We ran vdW-DF2 on tBuOH adsorbed on bare Cu(111) (coverage 1.14 per nm², intact) (remark: the same calculation in r2SCAN+rVV10 missed its lab check) and found that its adsorption energy (negative if bound) is -0.45 eV.
When the Si + Ir system (two neutral atoms in free space) (lowest electronic state found, head-on collision, by centre-of-mass energy) is calculated with scalar-relativistic Hartree-Fock (remark: not checked against measurements), the distance of closest approach (at 1000 eV) is 0.571 Å and the distance of closest approach (at 3000 eV) is 0.4001 Å.
We ran RPBE//rev-vdW-DF2 on the ring-opening step cyclo[CCHCHCHCH]* → CHCHCHCHC* on Al/Ni-terminated NiAl(110) and found that its activation barrier from the adsorbed reactant is 1.22 eV.
We ran r²SCAN ΔSCF on r²SCAN+rVV10 geometries on a surface Ir atom (bonded to O and 9 Ir, and to Ru of the adsorbate; 1.1 Å below the adsorbate-free surface's top heavy atom; one of 3 alike) beside the adsorbed product of the step RuCp2 → Ru(C5H5)* + C5H5* on (111) surface of iridium with 25% of its fcc hollows occupied by oxygen in a 2×2 superstructure (coverage 0.98 per nm²) (remark: its lab check passed, but had no case like this; the product may have lower forms) and found that its core-level Ir 4f7/2 binding energy (from the Fermi level, calibrated to one measured line) is 60.85 eV, its core-level Ir 4f7/2 binding-energy shift (relative to the substrate's own line) is 0.04 eV, its initial-state part of the Ir 4f7/2 shift (relative to the substrate's own line) is 0.00 eV and its final-state (screening) part of the Ir 4f7/2 shift (relative to the substrate's own line) is 0.04 eV.
We ran ωB97M-V//ωB97X-D3(BJ) on loss of O⁺ from gas-phase SiOF⁺ leaving neutral SiF (remark: not checked against measurements) and found that its dissociation energy at 0 K is 9.31 eV.
When monoclinic (P21/c) Hf0.5Zr0.5O2 with La on 6.25% of the cation sites, compensating vacancies on 1.56% of the O sites and uncompensated vacancies on 1.56% of the O sites (stress-free, one quasi-random Hf15Zr15La2O62 cell) is calculated with r²SCAN+rVV10 (remark: the gap is narrow, which makes responses unsure), the mean Born effective charge of La is 4.00 e, the mean Born effective charge of Hf is 5.18 e, the mean Born effective charge of Zr is 5.17 e and the mean Born effective charge of O is -2.63 e.
When SiH3(NMe2) adsorbed on Si(111), with one Cl on each top Si atom (coverage 0.87 per nm², intact) is calculated with r²SCAN+rVV10, the net Bader charge on the adsorbate is 0.03 e and the vacuum level shift on adsorption is -0.10 eV.
We ran r²SCAN on In-Al-Zn-O in the amorphous phase, cation composition In:Al:Zn = 1:1:1 (remark: a learned potential made the glass; not checked against measurements) and found that its mean In-O bond length is 2.172 Å, its mean Al-O bond length is 1.796 Å, its mean Zn-O bond length is 2.008 Å, its mean coordination number of In is 5.31, its mean coordination number of Al is 4.24 and its mean coordination number of Zn is 4.14.
When AlH(CH3)I(ads) → AlH(CH3)(ads) + I(ads) on Al-terminated γ-TiAl(110) is calculated with r²SCAN+rVV10//rev-vdW-DF2 (remark: the same calculation in rev-vdW-DF2 missed its lab check; the slab's lower magnetic state isn't used), the activation barrier from the adsorbed reactant is 0.07 eV and the energy of the transition state relative to the gas-phase reactant is -2.03 eV.
When an unsupported (110) nanosheet comprising 6 cationic layers of t-ZrO2 (P42/nmc) (indexed on a 3.6 × 3.6 × 5.2 Å cell, with 1 NH3 taken up on each face per 26 Å² cell) is calculated with r²SCAN on r²SCAN+rVV10 geometries (remark: not checked against measurements; it may have no barrier to the lower form; only metastable), the surface energy (mean of both faces, relative to the crystal and free NH3 at 0 K) is 1.27 J/m2, the energy relative to the bulk monoclinic (P21/c) phase and free NH3 at 0 K is 428.2 meV per cation and the energy change from the bare film (per NH3 taken up, negative if favorable) is -1.004 eV.
We ran RPBE on r²SCAN geometries on P on Ag's site at the top of the slip by 1/6[11-2] on (111) in Ag (space group Fm-3m) (remark: not checked against measurements) and found that its segregation energy (on the site nearest the fault plane, negative if bound) is -0.050 eV.
We ran optB86b-vdW on r²SCAN geometries on interstitial Ni (Ni(i)) in ZrB2 (space group P6/mmm, No. 191) (remark: not checked against measurements; may not be converged with the cell's size; it pushes an atom of B off its site) and found that its solution energy (against bulk Ni) is 5.63 eV.
When a substitutional Sb impurity at the Sn site (Sb(Sn)) in rutile SnO2 (charge +1, no free-carrier scattering, averaged over directions) is calculated with HSE06 (partly with r²SCAN force constants) + T-matrix and Boltzmann transport (remark: the same calculation in r2SCAN missed its lab check on dopants that give free carriers; the defect's scattering is probably a little low), the lattice thermal conductivity at 300 K (1e17 defects/cm³) is 47.7 W/(m K), the lattice thermal conductivity at 300 K (1e18 defects/cm³) is 47.7 W/(m K), the lattice thermal conductivity at 300 K (1e19 defects/cm³) is 47.5 W/(m K), the lattice thermal conductivity at 300 K (1e20 defects/cm³) is 45.7 W/(m K) and the lattice thermal conductivity at 300 K (1e21 defects/cm³) is 35.8 W/(m K).
When tetragonal (P42/nmc) ZrO2 with Si on 3.12% of the cation sites and uncompensated vacancies on 3.12% of the O sites (stress-free, one quasi-random Zr31SiO62 cell) is calculated with r²SCAN+rVV10 (remark: not checked against measurements), the Hill bulk modulus is 195 GPa and the Hill shear modulus is 71 GPa.
We ran r²SCAN+rVV10 on a free-standing (110) film of 11 cation layers cut from zinc blende (F-43m) GaN (indexed on a 4.5 × 4.5 × 4.5 Å cell, bare) (remark: not checked against measurements) and found that its mean bond length in cation layer 1 (counted from the surface, mean of both faces) is 1.868 Å, its mean bond length in cation layer 2 (counted from the surface, mean of both faces) is 1.949 Å, its mean bond length in cation layer 3 (counted from the surface, mean of both faces) is 1.954 Å, its mean bond length in cation layer 4 (counted from the surface, mean of both faces) is 1.948 Å, its mean bond length in cation layer 5 (counted from the surface, mean of both faces) is 1.948 Å and its mean bond length in cation layer 6 (counted from the surface, mean of both faces) is 1.948 Å.
We ran B2GP-PLYP-D3(BJ)//ωB97X-D3(BJ) on gaseous MnOCl2 (name: dichlorooxomanganese) (remark: not checked against measurements) and found that its anion vertical detachment energy is 4.51 eV.
We ran r²SCAN on a Ga atom (neighbours O at 1.80, 1.87, 1.89 and 1.90 Å; nearest metal Ga at 2.94 Å; 2.37 Å from the defect) at interstitial H (charge +1; as a hydroxyl; nearest metals Ga at 2.4 Å, Ga at 2.6 Å, Ga at 2.6 Å, Ga at 3.1 Å and Ga at 3.4 Å) in amorphous Ga2O3 (a-Ga2O3) (remark: such values missed their lab check; a learned potential made the glass; includes a lasting rearrangement of the glass) and found that its quadrupole coupling C_Q of ⁷¹Ga is -23.5 MHz and its field-gradient asymmetry η is 0.28.
We ran LAK on r²SCAN geometries on a Zn atom (bonded to 4 O; to 5 O without the defect; 3.45 Å from the defect) at an O vacancy (charge +2; the missing O was bonded to 1 In, 1 Ga and 1 Zn; nearest metals Zn at 2.3 Å, Zn at 2.8 Å, Ga at 3.0 Å, Ga at 3.0 Å and In at 3.2 Å) in amorphous InGaZnO4 (cooled at 3 K/ps) (remark: such values missed their lab check; a learned potential made the glass) and found that its quadrupole coupling C_Q of ⁶⁷Zn is 18.3 MHz.
We ran r²SCAN+rVV10 on the band of the symmetric N-H stretch of NH2 bonded to Al (one mode per cell) at the reacting site after the step N-H* + Hf(NEtMe)4 → N-Hf(NEtMe)3* + HNEtMe on AlN(10-10) with 1 ML NH2 atop surface Al and 1 ML H atop surface N (one per site) (0.9 nm² cell) (remark: not checked against measurements; noisy force constants; the product may have lower forms) and found that its infrared intensity (per cell, field normal to the surface) is 5.8 km/mol.
When zinc and silicon co-doped GaN, hexagonal BN-like polymorph with planarity enforced, 25% and 25% of cation sites respectively (stress-free, one quasi-random Ga24Zn12Si12N48 cell) is calculated with r²SCAN+rVV10, the mean Bader charge of Ga is 1.70 e, the mean Bader charge of Zn is 1.15 e, the mean Bader charge of Si is 3.12 e and the mean Bader charge of N is -1.92 e.
We ran optB88-vdW//r²SCAN+rVV10 on the reaction Mo(C6H6)2 → C12H11Mo* + H* (by C-H scission) on clean W(110) surface (1.13 nm² cell) (remark: not checked against measurements; a structure isn't fully relaxed) and found that its reaction energy (from the separated reactants to the adsorbed products, with the surface annealed) is -3.90 eV.
We ran HSE06 on r²SCAN geometries on F-43m SiGe with [P_Ge] = 1.5×10²¹ cm⁻³ (6.25% of Ge sites) (ordered alloy, periodic array of neutral dopants, at the undoped r2SCAN lattice, no spin-orbit coupling) (remark: this method missed its lab check) and found that its optical effective mass (undoped host with as many electrons in rigid bands) is 0.380 m_e and its unscreened plasma energy (undoped host with as many electrons in rigid bands) is 2.31 eV.
When an F atom (in ClF, which has no bond to the surface; bonded to Cl; accepting an H bond from N) of reacted ClF3 (split into ClF2 (with no bond to the surface) and F (on N)) on β-Si3N4 (0001) facet functionalized with NH2 at 6.0/nm² and NH at 6.0/nm² (coverage 0.67 per nm²) is calculated with r²SCAN on r²SCAN+rVV10 geometries (remark: other products may be lower), the Bader charge of F (ground state) is -0.51 e.
We ran ωB97M-V//ωB97X-D3(BJ) on gaseous BMeBr (name: bromo(methyl)boron) and found that its adiabatic ionization energy is 6.49 eV.
When F_O in amorphous In-Ga-Zn-O (In:Ga:Zn = 1:4:1) (at an O site originally bonded to Ga at 1.90 Å, Ga at 1.90 Å, Ga at 1.92 Å, Fermi level at the conduction band minimum, against ½F2 and ½O2) is calculated with r²SCAN (remark: a learned potential made the glass; not checked against measurements; one site in one model; may include the glass's own relaxation; includes a lasting rearrangement of the glass), the formation energy (charge -1) is 0.47 eV.
When the initial uptake of tricarbonyl(trimethylenemethane)ruthenium after the inhibitor acetic acid (100 Pa; a full layer wherever it stays) on a-Si3N4 (4.3 NH2/nm², 4.3 NH/nm²) vs. a-SiO2 (4.1 OH/nm²) (precursor at 10 Pa) is calculated with transition-state theory on optB88-vdW//r²SCAN+rVV10 (no better than guessing on published processes) (remark: r2SCAN+rVV10 missed its lab check on sticking probabilities; first steps on ideal surfaces, not a film's selectivity; one patch of a glass that a learned potential made; the limits are for a further step that takes 1 s or no time; the reference surface relaxed to a lower form; the slab has a lower form; this approach missed its lab check on selectivity; uptake on Si3N4 is rough; uptake on SiO2 may be too high), the lower limit of log10 of the uptake rate on Si3N4 over that on SiO2 (150 °C) is -0.8 and the upper limit of log10 of the uptake rate on Si3N4 over that on SiO2 (150 °C) is 0.7.
We ran r²SCAN+rVV10 on polar orthorhombic (space group No. 29, Pca2_1) ZrO2 containing Ta on 12.5% of cation sites and compensating cation-site vacancies on 3.12% of cation sites (stress-free, one quasi-random Zr27Ta4O64 cell) (remark: not checked against measurements) and found that its mean optical permittivity is 5.12.
We ran r²SCAN on r²SCAN+rVV10 geometries on a surface Ru atom (bonded to H, 6 Al and 4 Ru, and to C of the adsorbate; 0.1 Å above the adsorbate-free surface's top heavy atom) beside intact adsorbed C2H4 on clean RuAl(110) slab (coverage 1.00 per nm²) and found that its Bader charge of Ru (ground state) is -1.61 e and its Bader charge of Ru (with the core hole, counting its charge) is -1.46 e.
When Al substituting for Ta in amorphous Ta50N32O18 (mean over sites) is calculated with r²SCAN (remark: not checked against measurements; a learned potential made the glass; some hops don't start from their lowest state; sites were chosen for an easy hop of the host's atom), the binding energy to a neighbouring Ta vacancy (positive if they attract) is 0.41 eV.
We ran RPBE + a Boltzmann size-effect model on ZrIr (space group Cmcm, No. 63) (averaged over orientations, single crystal with fully diffuse surfaces) (remark: not checked against measurements; its bulk resistivity comes from a calculation that missed its lab check) and found that its thin-film resistivity at 295 K (5 nm thick) is 48.9 μΩ cm, its thin-film resistivity at 295 K (10 nm thick) is 36.1 μΩ cm, its thin-film resistivity at 295 K (20 nm thick) is 29.1 μΩ cm and its thin-film resistivity at 295 K (50 nm thick) is 24.8 μΩ cm.
When a substitutional Se impurity at the O site (Se(O)) in periclase (MgO) is calculated with HSE06, the emission width at 300 K (electron capture at charge +1) is 0.67 eV.
We ran one-shot HSE06 on r²SCAN+rVV10 orbitals and geometries on an unsupported 4-cation-layer Hf0.5Zr0.5O2 (001) slab cleaved from the monoclinic P21/c phase (Hf and Zr in alternate planes, with 2 H2O taken up on each face per 27 Å² cell) (remark: the same calculation in r2SCAN+rVV10 missed its lab check) and found that its surface energy (mean of both faces, relative to the crystal and free H2O at 0 K) is 0.03 J/m2 and its energy change from the bare film (per H2O taken up, negative if favorable) is -1.235 eV.